Relaxed structures from a DFT study of WBr5 adsorbed on Si-terminated tetragonal WSi2(112) precovered with 5.6 Br per nm²

They can include metastable forms and reference structures, such as a clean host or a free molecule. Learned potentials proposed many of the starting structures, and made any amorphous part.

A slab (Br7Si60W24), relaxed in rev-vdW-DF2 with the first 48 atoms held:
91
Lattice="12.8777 0 0 -3.2607 9.6582 0 0 0 25" pbc="T T F"
Si 3.079 3.092 6
Si 9.518 3.092 6
Si -0.154 6.311 6
Si 6.285 6.311 6
Si 3.051 9.531 6
Si 9.49 9.531 6
Si 5.51 2.3 6.67
Si 11.949 2.3 6.67
Si 2.276 5.519 6.67
Si 8.715 5.519 6.67
Si -0.957 8.739 6.67
Si 5.482 8.739 6.67
W 1.479 1.485 7.322
W 7.918 1.485 7.322
W 4.685 4.705 7.322
W 11.124 4.705 7.322
W 1.451 7.924 7.322
W 7.89 7.924 7.322
Si 3.887 0.671 7.973
Si 10.326 0.671 7.973
Si 0.654 3.89 7.973
Si 7.093 3.89 7.973
Si 3.86 7.109 7.973
Si 10.299 7.109 7.973
Si 3.085 3.098 8.643
Si 9.524 3.098 8.643
Si -0.148 6.317 8.643
Si 6.29 6.317 8.643
Si 3.057 9.537 8.643
Si 9.496 9.537 8.643
W 5.493 2.283 9.294
W 11.932 2.283 9.294
W 2.26 5.503 9.294
W 8.699 5.503 9.294
W -0.973 8.722 9.294
W 5.465 8.722 9.294
Si 1.462 1.468 9.946
Si 7.901 1.468 9.946
Si 4.668 4.688 9.946
Si 11.107 4.688 9.946
Si 1.435 7.907 9.946
Si 7.874 7.907 9.946
Si 3.893 0.676 10.616
Si 10.332 0.676 10.616
Si 0.66 3.896 10.616
Si 7.099 3.896 10.616
Si 3.866 7.115 10.616
Si 10.304 7.115 10.616
W -0.158 6.313 11.244
W 3.085 3.078 11.261
W 9.529 3.095 11.265
W 6.29 6.318 11.25
W 3.036 9.536 11.274
W 9.495 9.531 11.253
Si 5.499 2.292 11.883
Si 11.956 2.302 11.894
Si 2.238 5.527 11.906
Si 8.719 5.507 11.883
Si 5.498 8.74 11.874
Si -1.013 8.776 11.879
Si 11.133 4.708 12.672
Si 1.533 7.866 12.669
Si 1.447 1.445 12.812
Si 7.919 1.462 12.805
Si 4.675 4.674 12.768
Si 7.87 7.894 12.77
W 10.357 0.684 13.138
W 7.114 3.909 13.128
W 3.913 7.13 13.142
W 3.93 0.726 13.245
W 0.68 3.918 13.175
W 10.301 7.1 13.166
Si 3.071 3.057 13.84
Si 9.517 3.065 13.875
Si 6.26 6.265 13.857
Si 9.465 9.424 13.897
Si 3.085 9.477 13.878
Si -0.389 8.077 14.087
Si -0.733 2.167 14.501
Si 5.773 2.259 14.491
Si 2.622 5.379 14.506
Si 8.682 5.581 14.502
Si -0.477 5.766 14.519
Si 5.595 8.759 14.493
Br -0.031 9.635 15.821
Br 5.758 2.305 16.747
Br 8.372 5.595 16.743
Br -0.856 5.716 16.747
Br 5.558 8.747 16.749
Br 12.2 1.954 16.756
Br 2.829 5.328 16.752

A slab (Br7Si60W24), relaxed in rev-vdW-DF2 with the first 48 atoms held:
91
Lattice="12.8777 0 0 -3.2607 9.6582 0 0 0 25" pbc="T T F"
Si 3.079 3.092 6
Si 9.518 3.092 6
Si -0.154 6.311 6
Si 6.285 6.311 6
Si 3.051 9.531 6
Si 9.49 9.531 6
Si 5.51 2.3 6.67
Si 11.949 2.3 6.67
Si 2.276 5.519 6.67
Si 8.715 5.519 6.67
Si -0.957 8.739 6.67
Si 5.482 8.739 6.67
W 1.479 1.485 7.322
W 7.918 1.485 7.322
W 4.685 4.705 7.322
W 11.124 4.705 7.322
W 1.451 7.924 7.322
W 7.89 7.924 7.322
Si 3.887 0.671 7.973
Si 10.326 0.671 7.973
Si 0.654 3.89 7.973
Si 7.093 3.89 7.973
Si 3.86 7.109 7.973
Si 10.299 7.109 7.973
Si 3.085 3.098 8.643
Si 9.524 3.098 8.643
Si -0.148 6.317 8.643
Si 6.29 6.317 8.643
Si 3.057 9.537 8.643
Si 9.496 9.537 8.643
W 5.493 2.283 9.294
W 11.932 2.283 9.294
W 2.26 5.503 9.294
W 8.699 5.503 9.294
W -0.973 8.722 9.294
W 5.465 8.722 9.294
Si 1.462 1.468 9.946
Si 7.901 1.468 9.946
Si 4.668 4.688 9.946
Si 11.107 4.688 9.946
Si 1.435 7.907 9.946
Si 7.874 7.907 9.946
Si 3.893 0.676 10.616
Si 10.332 0.676 10.616
Si 0.66 3.896 10.616
Si 7.099 3.896 10.616
Si 3.866 7.115 10.616
Si 10.304 7.115 10.616
W 3.088 3.084 11.302
W 9.513 3.089 11.269
W -0.151 6.317 11.261
W 6.284 6.314 11.256
W 3.056 9.538 11.277
W 9.497 9.541 11.261
Si 11.953 2.291 11.878
Si 2.284 5.529 11.884
Si 8.707 5.529 11.871
Si -0.962 8.746 11.876
Si 5.486 8.732 11.885
Si 5.487 2.292 11.994
Si 7.968 1.442 12.605
Si 1.416 7.912 12.713
Si 1.443 1.466 12.802
Si 4.712 4.718 12.776
Si 11.082 4.687 12.752
Si 7.867 7.886 12.781
W 0.624 3.927 13.131
W 10.313 7.126 13.136
W 3.879 0.612 13.176
W 10.364 0.682 13.151
W 7.161 3.92 13.158
W 3.877 7.17 13.153
Si 2.918 3.41 13.849
Si 9.522 3.041 13.876
Si 6.28 6.24 13.879
Si -0.207 6.266 13.861
Si 2.995 9.495 13.903
Si 9.459 9.481 13.868
Si 11.98 2.381 14.497
Si 8.898 5.492 14.493
Si 2.165 5.811 14.529
Si 5.735 8.608 14.503
Si -0.926 8.676 14.486
Si 6.706 2.083 14.731
Br 3.727 2.018 15.536
Br 8.924 5.47 16.747
Br 12.005 2.3 16.754
Br 2.16 5.67 16.788
Br 5.849 8.393 16.755
Br -0.972 8.594 16.752
Br 7.172 1.915 16.923

A slab (Br7Si60W24), relaxed in rev-vdW-DF2 with the first 48 atoms held:
91
Lattice="12.8777 0 0 -3.2607 9.6582 0 0 0 25" pbc="T T F"
Si 3.079 3.092 6
Si 9.518 3.092 6
Si -0.154 6.311 6
Si 6.285 6.311 6
Si 3.051 9.531 6
Si 9.49 9.531 6
Si 5.51 2.3 6.67
Si 11.949 2.3 6.67
Si 2.276 5.519 6.67
Si 8.715 5.519 6.67
Si -0.957 8.739 6.67
Si 5.482 8.739 6.67
W 1.479 1.485 7.322
W 7.918 1.485 7.322
W 4.685 4.705 7.322
W 11.124 4.705 7.322
W 1.451 7.924 7.322
W 7.89 7.924 7.322
Si 3.887 0.671 7.973
Si 10.326 0.671 7.973
Si 0.654 3.89 7.973
Si 7.093 3.89 7.973
Si 3.86 7.109 7.973
Si 10.299 7.109 7.973
Si 3.085 3.098 8.643
Si 9.524 3.098 8.643
Si -0.148 6.317 8.643
Si 6.29 6.317 8.643
Si 3.057 9.537 8.643
Si 9.496 9.537 8.643
W 5.493 2.283 9.294
W 11.932 2.283 9.294
W 2.26 5.503 9.294
W 8.699 5.503 9.294
W -0.973 8.722 9.294
W 5.465 8.722 9.294
Si 1.462 1.468 9.946
Si 7.901 1.468 9.946
Si 4.668 4.688 9.946
Si 11.107 4.688 9.946
Si 1.435 7.907 9.946
Si 7.874 7.907 9.946
Si 3.893 0.676 10.616
Si 10.332 0.676 10.616
Si 0.66 3.896 10.616
Si 7.099 3.896 10.616
Si 3.866 7.115 10.616
Si 10.304 7.115 10.616
W 3.083 3.097 11.247
W 9.528 3.104 11.246
W 6.287 6.317 11.247
W 3.047 9.527 11.244
W 9.495 9.536 11.25
W -0.148 6.321 11.261
Si 5.529 2.274 11.88
Si 11.946 2.304 11.872
Si 2.276 5.531 11.888
Si 8.717 5.523 11.873
Si -0.948 8.74 11.887
Si 5.452 8.761 11.881
Si 1.451 1.458 12.787
Si 4.657 4.678 12.782
Si 11.102 4.688 12.795
Si 1.468 7.945 12.775
Si 7.857 7.896 12.783
Si 7.817 1.383 12.964
W 10.347 0.694 13.136
W 0.674 3.909 13.139
W 7.118 3.911 13.133
W 10.315 7.136 13.142
W 3.907 0.711 13.155
W 3.897 7.132 13.157
Si 9.472 3.045 13.836
Si 3.026 3.068 13.851
Si -0.179 6.296 13.865
Si 6.262 6.255 13.856
Si 9.444 9.497 13.858
Si 2.921 9.399 14.236
Si 11.999 2.349 14.488
Si 5.497 2.429 14.473
Si 2.339 5.541 14.512
Si 8.774 5.564 14.49
Si 5.636 8.702 14.479
Si -0.98 8.854 14.509
Br 2.483 8.956 16.452
Br 11.963 2.342 16.739
Br 5.447 2.862 16.685
Br 8.793 5.496 16.741
Br 6.065 8.622 16.693
Br 2.272 5.274 16.752
Br -1.244 8.86 16.75

A slab (Br12Si60W25, net moment 0.9 μB), relaxed in rev-vdW-DF2 with the first 48 atoms held:
97
Lattice="12.8777 0 0 -3.2607 9.6582 0 0 0 30" pbc="T T F"
Si 3.079 3.092 6
Si 9.518 3.092 6
Si -0.154 6.311 6
Si 6.285 6.311 6
Si 3.051 9.531 6
Si 9.49 9.531 6
Si 5.51 2.3 6.67
Si 11.949 2.3 6.67
Si 2.276 5.519 6.67
Si 8.715 5.519 6.67
Si -0.957 8.739 6.67
Si 5.482 8.739 6.67
W 1.479 1.485 7.321
W 7.918 1.485 7.321
W 4.685 4.705 7.321
W 11.124 4.705 7.321
W 1.451 7.924 7.321
W 7.89 7.924 7.321
Si 3.887 0.671 7.973
Si 10.326 0.671 7.973
Si 0.654 3.89 7.973
Si 7.093 3.89 7.973
Si 3.86 7.109 7.973
Si 10.299 7.109 7.973
Si 3.085 3.098 8.643
Si 9.524 3.098 8.643
Si -0.148 6.317 8.643
Si 6.29 6.317 8.643
Si 3.057 9.537 8.643
Si 9.496 9.537 8.643
W 5.493 2.283 9.294
W 11.932 2.283 9.294
W 2.26 5.503 9.294
W 8.699 5.503 9.294
W -0.973 8.722 9.294
W 5.465 8.722 9.294
Si 1.462 1.468 9.946
Si 7.901 1.468 9.946
Si 4.668 4.688 9.946
Si 11.107 4.688 9.946
Si 1.435 7.907 9.946
Si 7.874 7.907 9.946
Si 3.893 0.676 10.616
Si 10.332 0.676 10.616
Si 0.66 3.896 10.616
Si 7.099 3.896 10.616
Si 3.866 7.115 10.616
Si 10.304 7.115 10.616
W 3.047 9.533 11.243
W 3.084 3.093 11.258
W 9.503 3.096 11.273
W -0.144 6.314 11.262
W 6.29 6.298 11.263
W 9.497 9.537 11.25
Si 5.452 2.337 11.878
Si 11.963 2.299 11.873
Si 2.287 5.52 11.892
Si 8.704 5.511 11.883
Si -0.954 8.729 11.882
Si 5.444 8.745 11.906
Si 8 1.426 12.669
Si 1.461 7.928 12.669
Si 1.46 1.456 12.774
Si 4.653 4.665 12.817
Si 11.125 4.681 12.799
Si 7.882 7.894 12.767
W 10.381 0.69 13.143
W 0.682 3.905 13.135
W 10.321 7.128 13.127
W 3.889 0.66 13.171
W 7.138 3.946 13.241
W 3.883 7.137 13.178
Si 6.277 6.274 13.843
Si 3.052 2.994 13.905
Si 9.554 3.035 13.877
Si -0.154 6.286 13.868
Si 9.471 9.481 13.858
Si 6.076 1.646 14.086
Si 12.074 2.31 14.492
Si 2.418 5.424 14.497
Si 8.995 5.465 14.489
Si 5.832 8.596 14.505
Si -0.967 8.771 14.501
Si 2.735 8.996 14.516
Br 6.46 3.201 15.812
Br 8.996 5.485 16.748
Br -1.287 8.713 16.747
Br 12.058 2.291 16.751
Br 2.361 5.262 16.752
Br 6.049 8.56 16.756
Br 2.385 8.961 16.752
Br 3.504 1.982 18.352
Br 5.717 5.392 18.94
Br 6.837 2.151 19.263
W 4.759 3.38 19.824
Br 2.714 4.632 20.428
Br 5.037 2.753 22.125

A slab (Br12Si60W25, net moment 1.5 μB), relaxed in rev-vdW-DF2 with the first 48 atoms held:
97
Lattice="12.8777 0 0 -3.2607 9.6582 0 0 0 30" pbc="T T F"
Si 3.079 3.092 6
Si 9.518 3.092 6
Si -0.154 6.311 6
Si 6.285 6.311 6
Si 3.051 9.531 6
Si 9.49 9.531 6
Si 5.51 2.3 6.67
Si 11.949 2.3 6.67
Si 2.276 5.519 6.67
Si 8.715 5.519 6.67
Si -0.957 8.739 6.67
Si 5.482 8.739 6.67
W 1.479 1.485 7.321
W 7.918 1.485 7.321
W 4.685 4.705 7.321
W 11.124 4.705 7.321
W 1.451 7.924 7.321
W 7.89 7.924 7.321
Si 3.887 0.671 7.973
Si 10.326 0.671 7.973
Si 0.654 3.89 7.973
Si 7.093 3.89 7.973
Si 3.86 7.109 7.973
Si 10.299 7.109 7.973
Si 3.085 3.098 8.643
Si 9.524 3.098 8.643
Si -0.148 6.317 8.643
Si 6.29 6.317 8.643
Si 3.057 9.537 8.643
Si 9.496 9.537 8.643
W 5.493 2.283 9.294
W 11.932 2.283 9.294
W 2.26 5.503 9.294
W 8.699 5.503 9.294
W -0.973 8.722 9.294
W 5.465 8.722 9.294
Si 1.462 1.468 9.946
Si 7.901 1.468 9.946
Si 4.668 4.688 9.946
Si 11.107 4.688 9.946
Si 1.435 7.907 9.946
Si 7.874 7.907 9.946
Si 3.893 0.676 10.616
Si 10.332 0.676 10.616
Si 0.66 3.896 10.616
Si 7.099 3.896 10.616
Si 3.866 7.115 10.616
Si 10.304 7.115 10.616
W 3.085 3.079 11.289
W 9.504 3.091 11.27
W -0.14 6.32 11.262
W 6.284 6.298 11.282
W 3.04 9.538 11.259
W 9.505 9.532 11.252
Si 5.435 2.344 11.898
Si 11.969 2.289 11.863
Si 2.294 5.521 11.892
Si 8.699 5.503 11.88
Si -0.961 8.737 11.88
Si 5.442 8.734 11.905
Si 8.057 1.418 12.604
Si 1.459 7.944 12.627
Si 1.46 1.448 12.76
Si 4.698 4.691 12.825
Si 11.104 4.677 12.764
Si 7.886 7.891 12.758
W 10.399 0.682 13.13
W 0.645 3.909 13.12
W 10.316 7.109 13.12
W 7.154 3.941 13.243
W 3.87 7.146 13.209
W 3.9 0.609 13.27
Si -0.172 6.269 13.842
Si 9.569 3.034 13.87
Si 2.949 3.308 13.877
Si 6.292 6.279 13.876
Si 9.489 9.476 13.858
Si 6.222 1.557 14.014
Si 12.034 2.322 14.481
Si 8.993 5.466 14.49
Si 2.19 5.648 14.495
Si -0.962 8.611 14.501
Si 5.844 8.609 14.496
Si 2.703 8.961 14.558
Br 3.373 1.86 15.667
Br 6.682 3.055 15.807
Br 11.997 2.233 16.744
Br 6.11 8.811 16.731
Br 1.442 5.264 16.813
Br 8.987 5.501 16.754
Br -1.242 8.511 16.755
Br 2.425 8.905 16.811
Br 4.84 5.589 17.312
W 3.124 5.041 18.878
Br 2.395 2.759 19.044
Br 1.804 6.769 19.896
Br 4.645 4.863 20.77

A slab (Br12Si60W25, net moment 0.7 μB), relaxed in rev-vdW-DF2 with the first 48 atoms held:
97
Lattice="12.8777 0 0 -3.2607 9.6582 0 0 0 30" pbc="T T F"
Si 3.079 3.092 6
Si 9.518 3.092 6
Si -0.154 6.311 6
Si 6.285 6.311 6
Si 3.051 9.531 6
Si 9.49 9.531 6
Si 5.51 2.3 6.67
Si 11.949 2.3 6.67
Si 2.276 5.519 6.67
Si 8.715 5.519 6.67
Si -0.957 8.739 6.67
Si 5.482 8.739 6.67
W 1.479 1.485 7.321
W 7.918 1.485 7.321
W 4.685 4.705 7.321
W 11.124 4.705 7.321
W 1.451 7.924 7.321
W 7.89 7.924 7.321
Si 3.887 0.671 7.973
Si 10.326 0.671 7.973
Si 0.654 3.89 7.973
Si 7.093 3.89 7.973
Si 3.86 7.109 7.973
Si 10.299 7.109 7.973
Si 3.085 3.098 8.643
Si 9.524 3.098 8.643
Si -0.148 6.317 8.643
Si 6.29 6.317 8.643
Si 3.057 9.537 8.643
Si 9.496 9.537 8.643
W 5.493 2.283 9.294
W 11.932 2.283 9.294
W 2.26 5.503 9.294
W 8.699 5.503 9.294
W -0.973 8.722 9.294
W 5.465 8.722 9.294
Si 1.462 1.468 9.946
Si 7.901 1.468 9.946
Si 4.668 4.688 9.946
Si 11.107 4.688 9.946
Si 1.435 7.907 9.946
Si 7.874 7.907 9.946
Si 3.893 0.676 10.616
Si 10.332 0.676 10.616
Si 0.66 3.896 10.616
Si 7.099 3.896 10.616
Si 3.866 7.115 10.616
Si 10.304 7.115 10.616
W 9.502 3.091 11.248
W -0.148 6.32 11.243
W 6.277 6.292 11.241
W 3.037 9.537 11.249
W 3.073 3.075 11.304
W 9.505 9.52 11.333
Si 5.435 2.342 11.892
Si 2.29 5.52 11.894
Si 8.66 5.52 11.876
Si -0.959 8.732 11.91
Si 5.436 8.723 11.91
Si 11.98 2.275 12.021
Si 8.053 1.41 12.56
Si 11.124 4.713 12.62
Si 1.48 7.951 12.64
Si 4.707 4.714 12.746
Si 7.888 7.825 12.672
Si 1.46 1.487 12.792
W 10.382 0.711 13.191
W 7.135 3.94 13.232
W 0.668 3.977 13.155
W 3.881 7.135 13.18
W 10.326 7.079 13.175
W 3.911 0.61 13.279
Si 9.532 3.038 13.787
Si -0.112 6.337 13.787
Si 2.954 3.303 13.866
Si 6.24 1.534 13.973
Si 9.407 9.396 13.955
Si 6.029 5.992 14.341
Si 9.097 5.309 14.392
Si 6.11 8.377 14.359
Si 2.257 5.694 14.535
Si -0.914 8.615 14.503
Si 2.816 8.961 14.551
Si 11.09 1.681 15.393
Br -0.495 3.714 15.516
Br 3.516 1.912 15.671
Br 6.847 2.92 15.769
W 9.971 8.2 16.102
Br 7.366 8.326 16.541
Br 5.421 5.71 16.563
Br 9.432 5.568 16.657
Br 0.271 0.964 16.831
Br 2.048 5.423 16.79
Br -0.44 7.957 16.814
Br 2.92 9.055 16.838
Br 9.901 2.069 17.29
Br 9.757 7.938 18.705

A slab (Br12Si60W25, net moment 1.5 μB), relaxed in rev-vdW-DF2 with the first 48 atoms held:
97
Lattice="12.8777 0 0 -3.2607 9.6582 0 0 0 30" pbc="T T F"
Si 3.079 3.092 6
Si 9.518 3.092 6
Si -0.154 6.311 6
Si 6.285 6.311 6
Si 3.051 9.531 6
Si 9.49 9.531 6
Si 5.51 2.3 6.67
Si 11.949 2.3 6.67
Si 2.276 5.519 6.67
Si 8.715 5.519 6.67
Si -0.957 8.739 6.67
Si 5.482 8.739 6.67
W 1.479 1.485 7.321
W 7.918 1.485 7.321
W 4.685 4.705 7.321
W 11.124 4.705 7.321
W 1.451 7.924 7.321
W 7.89 7.924 7.321
Si 3.887 0.671 7.973
Si 10.326 0.671 7.973
Si 0.654 3.89 7.973
Si 7.093 3.89 7.973
Si 3.86 7.109 7.973
Si 10.299 7.109 7.973
Si 3.085 3.098 8.643
Si 9.524 3.098 8.643
Si -0.148 6.317 8.643
Si 6.29 6.317 8.643
Si 3.057 9.537 8.643
Si 9.496 9.537 8.643
W 5.493 2.283 9.294
W 11.932 2.283 9.294
W 2.26 5.503 9.294
W 8.699 5.503 9.294
W -0.973 8.722 9.294
W 5.465 8.722 9.294
Si 1.462 1.468 9.946
Si 7.901 1.468 9.946
Si 4.668 4.688 9.946
Si 11.107 4.688 9.946
Si 1.435 7.907 9.946
Si 7.874 7.907 9.946
Si 3.893 0.676 10.616
Si 10.332 0.676 10.616
Si 0.66 3.896 10.616
Si 7.099 3.896 10.616
Si 3.866 7.115 10.616
Si 10.304 7.115 10.616
W -0.141 6.312 11.248
W 3.096 3.096 11.272
W 9.521 3.08 11.262
W 6.271 6.324 11.261
W 3.054 9.516 11.265
W 9.479 9.531 11.287
Si 5.522 2.298 11.887
Si 11.939 2.277 11.877
Si 2.27 5.513 11.884
Si 8.681 5.522 11.898
Si -0.937 8.736 11.867
Si 5.41 8.779 11.892
Si 4.701 4.718 12.628
Si 8.024 7.863 12.628
Si 1.466 1.468 12.795
Si 7.909 1.464 12.817
Si 11.106 4.669 12.751
Si 1.431 7.871 12.75
W 3.905 0.687 13.15
W 0.658 3.889 13.118
W 10.366 7.116 13.141
W 10.372 0.731 13.237
W 7.112 3.933 13.172
W 3.867 7.048 13.28
Si 9.5 3.066 13.844
Si -0.15 6.234 13.844
Si 2.96 9.635 13.848
Si 3.103 3.025 13.868
Si 9.539 9.491 13.908
Si 6.17 8.007 14.029
Si -0.814 8.68 14.432
Si 5.702 2.286 14.526
Si 12.077 2.359 14.484
Si 2.345 5.294 14.5
Si 9.044 5.392 14.499
Si 5.941 5.725 14.56
Br 3.284 8.23 15.696
Br 6.483 9.61 15.782
Br 11.815 2.576 16.724
Br 1.973 5.269 16.747
Br 5.993 2.036 16.766
Br 9.199 5.314 16.75
Br 5.604 5.696 16.803
Br -0.656 8.017 16.78
Br 2.472 1.784 17.187
Br 9.188 8.745 18.346
W 1.736 0.06 18.653
Br 0.104 8.613 20.035
Br 1.013 1.58 20.41

A slab (Br12Si60W25), relaxed in rev-vdW-DF2 with the first 48 atoms held:
97
Lattice="12.8777 0 0 -3.2607 9.6582 0 0 0 30" pbc="T T F"
Si 3.079 3.092 6
Si 9.518 3.092 6
Si -0.154 6.311 6
Si 6.285 6.311 6
Si 3.051 9.531 6
Si 9.49 9.531 6
Si 5.51 2.3 6.67
Si 11.949 2.3 6.67
Si 2.276 5.519 6.67
Si 8.715 5.519 6.67
Si -0.957 8.739 6.67
Si 5.482 8.739 6.67
W 1.479 1.485 7.321
W 7.918 1.485 7.321
W 4.685 4.705 7.321
W 11.124 4.705 7.321
W 1.451 7.924 7.321
W 7.89 7.924 7.321
Si 3.887 0.671 7.973
Si 10.326 0.671 7.973
Si 0.654 3.89 7.973
Si 7.093 3.89 7.973
Si 3.86 7.109 7.973
Si 10.299 7.109 7.973
Si 3.085 3.098 8.643
Si 9.524 3.098 8.643
Si -0.148 6.317 8.643
Si 6.29 6.317 8.643
Si 3.057 9.537 8.643
Si 9.496 9.537 8.643
W 5.493 2.283 9.294
W 11.932 2.283 9.294
W 2.26 5.503 9.294
W 8.699 5.503 9.294
W -0.973 8.722 9.294
W 5.465 8.722 9.294
Si 1.462 1.468 9.946
Si 7.901 1.468 9.946
Si 4.668 4.688 9.946
Si 11.107 4.688 9.946
Si 1.435 7.907 9.946
Si 7.874 7.907 9.946
Si 3.893 0.676 10.616
Si 10.332 0.676 10.616
Si 0.66 3.896 10.616
Si 7.099 3.896 10.616
Si 3.866 7.115 10.616
Si 10.304 7.115 10.616
W 3.089 3.078 11.231
W 9.481 9.521 11.21
W 9.503 3.086 11.318
W -0.156 6.312 11.325
W 6.297 6.307 11.271
W 3.038 9.548 11.274
Si 5.486 2.317 11.912
Si 2.277 5.512 11.885
Si 8.738 5.497 11.869
Si 5.47 8.724 11.884
Si -0.979 8.771 11.87
Si 11.942 2.277 12.037
Si 7.957 1.457 12.693
Si 4.663 4.657 12.714
Si 11.146 4.701 12.727
Si 1.419 7.877 12.684
Si 7.911 7.943 12.66
Si 1.413 1.42 12.767
W 3.891 7.135 13.119
W 10.332 0.625 13.188
W 3.926 0.663 13.214
W 0.735 3.953 13.177
W 10.328 7.171 13.158
W 7.105 3.927 13.251
Si 3.062 3.157 13.793
Si 9.47 3.283 13.915
Si 6.228 6.337 13.9
Si 2.985 9.322 13.87
Si 9.471 9.491 13.911
Si -0.272 6.142 14.122
Si -0.767 8.596 14.342
Si 8.581 5.953 14.404
Si 6.235 1.877 14.493
Si 2.588 5.486 14.508
Si 5.586 8.707 14.538
Si 10.86 1.877 15.2
Br 0.117 2.858 15.45
Br 3.379 1.808 15.722
Br 6.05 4.683 15.747
W -1.343 7.355 16.396
Br -2.882 9.385 16.485
Br 6.706 1.591 16.709
Br 9.024 6.058 16.681
Br 2.729 5.306 16.766
Br 5.583 8.303 16.767
Br 0.813 8.434 17.004
Br -0.639 5.199 17.294
Br 10.346 1.913 17.369
Br -1.911 7.686 18.911

A slab (Br7Si60W24), relaxed in rev-vdW-DF2 with the first 48 atoms held:
91
Lattice="12.8777 0 0 -3.2607 9.6582 0 0 0 30" pbc="T T F"
Si 3.079 3.092 6
Si 9.518 3.092 6
Si -0.154 6.311 6
Si 6.285 6.311 6
Si 3.051 9.531 6
Si 9.49 9.531 6
Si 5.51 2.3 6.67
Si 11.949 2.3 6.67
Si 2.276 5.519 6.67
Si 8.715 5.519 6.67
Si -0.957 8.739 6.67
Si 5.482 8.739 6.67
W 1.479 1.485 7.321
W 7.918 1.485 7.321
W 4.685 4.705 7.321
W 11.124 4.705 7.321
W 1.451 7.924 7.321
W 7.89 7.924 7.321
Si 3.887 0.671 7.973
Si 10.326 0.671 7.973
Si 0.654 3.89 7.973
Si 7.093 3.89 7.973
Si 3.86 7.109 7.973
Si 10.299 7.109 7.973
Si 3.085 3.098 8.643
Si 9.524 3.098 8.643
Si -0.148 6.317 8.643
Si 6.29 6.317 8.643
Si 3.057 9.537 8.643
Si 9.496 9.537 8.643
W 5.493 2.283 9.294
W 11.932 2.283 9.294
W 2.26 5.503 9.294
W 8.699 5.503 9.294
W -0.973 8.722 9.294
W 5.465 8.722 9.294
Si 1.462 1.468 9.946
Si 7.901 1.468 9.946
Si 4.668 4.688 9.946
Si 11.107 4.688 9.946
Si 1.435 7.907 9.946
Si 7.874 7.907 9.946
Si 3.893 0.676 10.616
Si 10.332 0.676 10.616
Si 0.66 3.896 10.616
Si 7.099 3.896 10.616
Si 3.866 7.115 10.616
Si 10.304 7.115 10.616
W 3.079 3.078 11.262
W 9.505 3.089 11.273
W -0.14 6.315 11.26
W 6.287 6.298 11.271
W 3.039 9.539 11.264
W 9.505 9.535 11.255
Si 5.434 2.343 11.897
Si 11.967 2.294 11.863
Si 2.3 5.514 11.887
Si 8.702 5.501 11.876
Si -0.959 8.736 11.878
Si 5.448 8.732 11.903
Si 8.046 1.416 12.615
Si 1.457 7.938 12.638
Si 1.457 1.447 12.771
Si 4.682 4.675 12.837
Si 11.108 4.676 12.773
Si 7.885 7.89 12.76
W 10.394 0.682 13.142
W 0.662 3.916 13.15
W 10.315 7.108 13.117
W 7.15 3.944 13.238
W 3.881 7.15 13.2
W 3.893 0.62 13.276
Si 9.564 3.037 13.873
Si 2.989 3.258 13.868
Si -0.178 6.293 13.852
Si 6.296 6.28 13.851
Si 9.487 9.472 13.862
Si 6.207 1.58 14.042
Si 2.205 5.656 14.387
Si 12.032 2.31 14.475
Si 8.984 5.466 14.484
Si -0.978 8.62 14.501
Si 5.866 8.592 14.517
Si 2.702 8.972 14.549
Br 3.339 1.827 15.707
Br 6.589 3.148 15.814
Br 12.061 2.318 16.737
Br 8.986 5.504 16.744
Br -1.288 8.489 16.747
Br 6.061 8.555 16.767
Br 2.364 8.746 16.783
